Calculated properties

formula	symmetry	system	functional	remark	a_iso(¹¹B) [MHz]	b(¹¹B) (A∥ = a + 2b) [MHz]
3C-SiC	F-43m	B on C's site next to P on Si's site, 3C polytype, charge +1, spin 1/2, about Cs symmetry, nucleus: B with 1 P at 1.86 Å and 3 Si at 1.95 to 2.02 Å, part of the defect and with the most spin	HSE06	probably depends on the cell's size; in a test radical the isotropic part was over 25% off the all-electron value	10.6	22.5